DFT results

We ran DFT-r2SCAN on Cu5MgGe2O8 [C2/m] and found that its shear modulus is 55 GPa and its Young's modulus is 147 GPa.